Computed values

GGA-PBEsol gives a single Cu adatom at a close-packed step of Nb(110) (remark: the same calculation in r2SCAN+rVV10 missed its lab check on barriers) an energy barrier for adatom hops across the upper terrace of 0.298 eV, an edge-diffusion activation barrier at the lower step edge (hop mechanism) of 0.347 eV, a step-down diffusion barrier via the hopping mechanism, relative to the upper-edge site of 0.639 eV, an ES barrier for descent by hopping, E$_{saddle}$(step) − E$_{saddle}$(terrace) of 0.454 eV, a step-descent barrier by exchange, from the upper step edge of 0.799 eV and an E$_{ES}$ (exchange), descent saddle relative to terrace saddle of 0.614 eV.
HSE06 (partly with r2SCAN force constants) + T-matrix and Boltzmann transport gives Cd on Ga's site in beta-Ga2O3 (C2/m) (octahedral Ga site, charge -1, no free-carrier scattering, 1e20 defects/cm³, averaged over directions) (remark: the same calculation in r2SCAN missed its lab check on dopants that give free carriers) a κ$_{lat}$ at 300 K with the defects modeled as pure mass disorder of 15.7 W/(m K).